Si on C's site near the interface of nitrided SiO2 on the polar faces of 4H-SiC, 3.1 Å into the 4H-SiC from interface 2, the C face, (000-1), of 4H-SiC against nitrided SiO2, at a site bonded to 4 Si by HISS (remark: one site in one model; not converged with the cell's size; a broken-symmetry spin state; the same calculation in HSE06 missed its lab check) -> effective correlation energy U (charge +1) 0.40 eV